Compound & System & Theory & Center-to-ligand Zr-H separation [angstrom] & Smallest zirconium–carbon internuclear separation (central atom to ligand) [angstrom] & Longest Zr–C distance from the central atom to a ligand [angstrom] & Smallest angle between two Zr–C bonds at the same Zr atom [°] & Largest ∠C–Zr–C [°] & Minimum C-Zr-H angle [°] \\
\hline
gaseous ZrH(iPr)3 & name: hydridotriisopropylzirconium & ωB97X-D3(BJ) & 1.892 & 2.197 & 2.214 & 108 & 114 & 93 \\